Calculated properties

When the reaction SbH3(g) → SbH2* + H* (dissociative adsorption) at two neighbouring rebonded atoms at a step's foot (bare Si and bare Si) on clean Si(001)-2×1 with rebonded SB steps (4.73 nm² cell) is calculated with r2SCAN+rVV10 (remark: a structure isn't fully relaxed; the steps were kept buckled, though a level form with spins is lower in some methods), the zero-point correction to the reaction energy (from the separated reactants to the product) is 0.09 eV.
We ran HSE06 on r2SCAN+rVV10 geometries on anatase-phase TiO2 with 2 Ga substituted for Ti and 2 H inserted interstitially in a cell of 8 formula units (lowest in energy of the arrangements tried, cell shape and volume relaxed, space group P21) (remark: not checked against measurements) and found that its theoretical band gap is 3.69 eV.
We ran harmonic transition-state theory on rev-vdW-DF2 on the reaction AlH3(N(CH3)3)* → AlH3* + N(CH3)3* on Ir(111) precovered with 11.6 Al per nm² (slab cell with a surface area of 1.03 nm²) (remark: this method missed its lab check on clean surfaces' barriers; the barrier may be too high, as the path starts above the reactants' lowest state; the saddle has no imaginary mode on a rigid slab; the search may have missed a lower arrangement of the layer; may be too fast, as any rise to the separated fragments isn't counted) and found that its log10 of the reaction probability per collision from the gas (300 °C) is 0.0.
When the reaction Ru(cymene)(chd) → C16H21Ru* + H* (by C-H scission; Ru(cymene)(chd) = (1,3-cyclohexadiene)(p-cymene)ruthenium) on bare TiSi2(001) in the C54 phase (in-plane cell area 1.57 nm²) is calculated with r2SCAN+rVV10 (remark: this method missed its lab check on barriers; a higher saddle may lie on the way; the adsorbed molecule has a nearly broken bond; the slab has a lower form), the activation barrier (from the adsorbed state) is 0.36 eV.
When Ag adatom on a free-standing 1T-HfSe2 monolayer containing a single top-layer Se vacancy is calculated with HSE06+rVV10 on r2SCAN+rVV10 geometries (remark: not checked against measurements), the barrier to pass through the sheet from where it lands (from above) is 2.49 eV and the barrier to pass through the sheet from where it lands (from below) is 0.49 eV.
We ran LAK on r2SCAN geometries on a Ga atom (bonded to 4 O at 1.81 to 1.87 Å) (the lower in coupling of 2 such) in amorphous indium gallium zinc oxide with an atomic ratio of In:Ga:Zn = 2:2:1 (melt-quench model no. 3, without defects) (remark: such values missed their lab check; a learned potential made the glass) and found that its quadrupole coupling C_Q of ⁷¹Ga is -16.0 MHz.
When the In_Ta defect 0.8 Å beneath the Si-terminated (10-12) surface of TaSi2 (off-site relaxation of In) is calculated with RPBE on rescaled rev-vdW-DF2 geometries (remark: the same calculation in rev-vdW-DF2 missed its lab check on pure metals), the substitution energy (In taken from gaseous InH3 minus 3/2 H2, Ta returned to solid Ta) is -0.18 eV and the segregation energy (from the like site 4.2 Å deep, negative if this site is favored) is -2.94 eV.
We ran r2SCAN on an O atom (bonded to 4 Ga at 1.86 to 2.23 Å) in non-crystalline Ga2O3 (melt-quench model no. 1, without defects) (remark: such values missed their lab check; a learned potential made the glass) and found that its quadrupole coupling C_Q of ¹⁷O is 4.77 MHz and its field-gradient asymmetry η is 0.87.
When H2 on β-Mo2N(001) with both Mo and N atoms in the terminating layer is calculated with detailed balance with unit sticking on RPBE//rev-vdW-DF2 (remark: the same calculation in rev-vdW-DF2 missed its lab check on binding energies), the log10 of the desorption rate constant in s⁻¹ (200 °C) is 12.3, the log10 of the desorption rate constant in s⁻¹ (300 °C) is 12.7 and the log10 of the desorption rate constant in s⁻¹ (400 °C) is 13.0.
When gas-phase fragmentation of the ZrH⁻ anion to Zr⁻ and atomic H is calculated with ωB97M-V//ωB97X-D3(BJ) (remark: not checked against measurements; an atom's spin-orbit lowering may be too small), the dissociation energy at 0 K is 2.97 eV.
When a Zn atom (neighbours O at 1.85, 1.93, 2.02 and 2.07 Å; nearest metal Ga at 2.93 Å) in non-crystalline InGaZnO4 (melt-quench model no. 4, without defects) is calculated with LAK ΔSCF on r2SCAN geometries (remark: not checked against measurements; a learned potential made the glass), the core-level Zn 2p binding-energy shift (relative to its element's mean in the defect-free film) is -0.16 eV.
We ran r2SCAN+rVV10//rev-vdW-DF2 on the sublimation 1/2 Ga2(NHtBu)2Cl4(s) → GaC4Cl2H10N(g) (molecular solid crystallizing in P21/c, primitive cell containing 2 formula units) (remark: the same calculation in rev-vdW-DF2 missed its lab check on differences between like compounds) and found that its static sublimation energy (no vibrations) is 191.3 kJ/mol and its sublimation enthalpy at 298 K is 184.6 kJ/mol.
We ran r2SCAN on wurtzite AlN with Mg on 25% of the cation sites and Ta on 12.5% of the cation sites ((0001) film at -2% biaxial strain, one quasi-random Al30Mg12Ta6N48 cell) (remark: the same calculation in r2SCAN+rVV10 missed its lab check) and found that its optical permittivity perpendicular to c is 4.71 and its optical permittivity along c is 5.06.
When the gas-phase dissociative electron attachment e⁻ + SnMe2Br2 → SnMeBr2⁻ + CH3 is calculated with ωB97M-V//ωB97X-D3(BJ) (remark: not checked against measurements), the thermochemical threshold energy at 0 K is -0.31 eV.
When the reaction Sc(CH3)3* → Sc vacancy + Sc(CH3)3(g) at a top Sc atom (originally bonded to 5 F) on fivefold-coordinated site on ScF3(100) (1.62 nm² slab cell) is calculated with rev-vdW-DF2//r2SCAN+rVV10 (remark: not checked against measurements; the vacancy's form may be peculiar to r2SCAN+rVV10), the desorption energy of the etch product is 4.09 eV.
We ran r2SCAN on an In atom (bonded to 6 O; 3.25 Å from the defect) at interstitial H (charge -1; as a hydroxyl; nearest metals Ga at 2.4 Å, Ga at 2.5 Å, Ga at 2.5 Å, Ga at 2.7 Å and In at 3.3 Å) in amorphous indium gallium zinc oxide with an atomic ratio of In:Ga:Zn = 1:3:2 (remark: not checked against measurements; a learned potential made the glass; it may ionize in a larger cell; metals trap two of the electrons, and in HSE06 such forms are almost never as stable as charge +1; without the cell's charged background, about 0.2 eV higher per unit of positive charge; with the core hole its sign may differ) and found that its initial-state In 1s binding-energy shift (relative to its element's mean in the defect-free film) is 0.21 eV and its initial-state In 1s binding-energy shift (relative to the same atom without the defect) is 0.01 eV.
We ran r2SCAN+rVV10 with HSE06 band edges on erbium on the gallium site in GaSb (gallium antimonide) (Δμi = 0 for all elements, relative to the elemental phases) (remark: an unsure finite-size correction; the guest's 4f shell is frozen; not checked against measurements) and found that its formation energy with Fermi level in mid gap is -0.02 eV and its most stable charge with Fermi level in mid gap is 0.00 e.
When the etch step (*N)3SiF + HF(g) + H2O(g) → (*N)2SiF2 + *NH + H2O(g) (HF breaking the Si-N back bond, with H2O as the proton's relay) on amorphous Si3N4 with 4.3 NH2 and 4.3 NH per nm² (1.16 nm² cell, Si site starting with one 1.59 Å bond to F and 1.73, 1.76 and 1.78 Å bonds to N) is calculated with rev-vdW-DF2//r2SCAN+rVV10 (remark: not checked against measurements; its edge-sharing tetrahedra may be unusually reactive; one patch of a glass that a learned potential made; one site of one small amorphous model; the surface is metastable, as it has a lower form), the reaction energy (from the separated reactants to the separated products) is -0.25 eV.
We ran HISS on missing oxygen atom in amorphous In-Ga-Zn oxide with In, Ga and Zn in the atomic ratio 2:3:1 (mean across samples) (remark: a learned potential made the glass; not checked against measurements) and found that its long-range migration barrier from the deepest site (charge +2) is 1.65 eV.
When copper on the aluminum site in α-aluminum oxide in #167 (charge +1, spin 1/2, about C1 symmetry, nucleus: Cu with 6 O at 1.86 to 1.99 Å, part of the defect and with the most spin) is calculated with HSE06 (remark: not checked against measurements), the quadrupole coupling eQVzz/h of ⁶³Cu is -55.4 MHz and the field-gradient asymmetry η is 0.48.
We ran r2SCAN on a vacancy of Ge next to interstitial H in diamond-cubic Ge in Fd-3m (at the measured lattice, charge -3) (remark: such values missed their lab check; one k-point can split like atoms by about 0.3 eV) and found that its initial-state Ge 2p binding-energy shift from the perfect crystal (mean over 2 atoms 4.4 Å from the defect's centre) is -0.75 eV.
We ran transition-state theory on optB88-vdW//r2SCAN+rVV10 on the reaction O-[C3H9Si]* + Hf(MeCp)2Me(OMe) → O-Hf(MeCp)2(OMe)* + [C3H9Si]Me (Hf(MeCp)2Me(OMe) = methoxo(methyl)bis(methylcyclopentadienyl)hafnium) at a full inhibitor layer of (dimethylamino)trimethylsilane (bound by SiMe3(NMe2) + H* → SiC3H9* + C2H7N; 2.5 per nm²) on amorphous HfO2 with 6.7×10¹⁴ OH/cm² (lateral cell area 1.19 nm², under 10 Pa of gas) (remark: not checked against measurements; a higher saddle may lie on the way; a spectator ligand has slipped on or left its metal; an unconfirmed saddle; one patch of a glass that a learned potential made; with estimated vibrations) and found that its log10 of the rate constant of the reaction from the adsorbed state in s⁻¹ (250 °C) is -23.3.
We ran r2SCAN with semicore states on an O atom (bonded to 1 In, 1 Ga and 1 Zn at 1.80 to 2.12 Å) in amorphous indium gallium zinc oxide with an atomic ratio of In:Ga:Zn = 3:1:1 (melt-quench model no. 3, without defects) (remark: such values missed their lab check; a learned potential made the glass) and found that its quadrupole coupling C_Q of ¹⁷O is 4.42 MHz.
We ran rev-vdW-DF2 on the surface reaction CH3NCH2_ads → CH2NCH2_ads + H_ads on NiSi(111), Ni/Si termination (remark: not checked against measurements) and found that its reaction energy (each species adsorbed separately) is -0.09 eV.